compound  symmetry  system  functional  result
HfZr2FeCu2Al3  Amm2  (011) surface, ending in Zr over Cu  DFT (r2SCAN)  work function 3.47 eV
NixGe1−xO (x = 0.938)  Fm-3m  random-alloy phase  r2SCAN+U  mixing energy 21.4 meV/atom; interaction parameter 0.731 eV per shared site; density 6.68 g/cm³; volume above Vegard's law 0.3 %